In₂NiIr₂Ti₃Si (#40); N12; density of states within about 0.4 eV of the Fermi energy: 0.501 states/eV per atom
Mn3Pd5 (P4/mmm), no spin; PBEsol; density of states within about 0.4 eV of the Fermi energy: 1.639 states/eV per atom; energy relative to the FM-initialized state: 664.6 meV per Mn atom
MgAuPd₂ (#131), same cell size and shape as Pd₂AuTl; r²SCAN; density of states within about 0.4 eV of the Fermi energy: 0.295 states/eV per atom
Ir₃Fe₂ (#12), UUD spin structure; TM; density of states within about 0.4 eV of the Fermi energy: 1.045 states/eV per atom; spin polarization P close to the Fermi level: -6.51 %; largest on-site spin moment: 2.637 μ_B